formula & system & functional & remark & migration barrier (along [0 1 0]) [eV] \\
\hline
YF3 (yttrium fluoride) & Zn diffusing interstitially, orthorhombic, doubly positive & r2SCAN & this method missed its lab check & 1.44 \\